Simulation summary

monoclinic IGZO (space group P2/m, monoclinic), vanadium substituting for Ga, Ga/Zn order: rows, defect charge: +1, electron spin S: 1/2, approx. point group: Cs
functional: r2SCAN on HSE06 geometries
integrated spin density summed over all Ga sites: 0.00 electrons
integrated spin density summed over all In sites: 0.01 electrons
integrated spin density summed over all O sites: 0.03 electrons
integrated spin density summed over all V sites: 0.96 electrons
integrated spin density summed over all Zn sites: 0.01 electrons

the reaction Al(N(CH3)2)I2* → AlI2* + N(CH3)2* on Al-terminated Al3Ti(110)
functional: RPBE//rev-vdW-DF2
remark: this method puts whole depositions too far uphill
ΔE$_{r}$ (each adsorbed species calculated separately): 0.03 eV

In_4 on clean ZrN(100), most stable structure located, not reacted with the substrate
functional: GGA-PBEsol
remark: the same calculation in r2SCAN+rVV10 missed its lab check
binding energy per atom relative to isolated adatoms (positive = bound): 0.46 eV
binding energy of one atom to the rest of the adsorbed cluster, relative to an isolated adatom (positive if bound): 0.82 eV
average energy per atom needed to remove all atoms of the cluster from the surface to vacuum as free atoms: 2.83 eV
fragmentation energy, N → 2 + 2 atoms, both fragments adsorbed: 0.56 eV

gas-phase reaction CH3C(O)OH + Si(CH3)(OSiH3)3 → CH4 + Si(OSiH3)3(OC(O)(CH3)), second reactant: a molecular model of a methyl; surface modeled: a low-k organosilicate
functional: r2SCAN-D4//ωB97X-D3(BJ)
remark: not checked against measurements
activation enthalpy at 298 K relative to the separated reactants on the singlet surface: 122.5 kJ/mol